Compound	Symmetry	Case	Method	E_vac − E_VBM [eV]
w-BN	P63mc	(10-10) surface, 11.0 Å film	DFT (PBEsol)	6.48